Simulation summary

BiScIn2O6 (space group R3) by r²SCAN => highest polar LO phonon frequency 604 cm⁻¹